Simulation summary

* HfO4Zr (#115), +1.6% strain along the [110] axis, no transverse cell relaxation: LDA energy relative to the unstrained cell 4.059 meV/atom, uniaxial stress, positive in tension 8.061 GPa
* OSSn2, 2D form, -2% equibiaxial in-plane strain: PBEsol energy relative to the unstrained cell 4.804 meV/atom, mean in-plane stress, positive in tension -0.912 N/m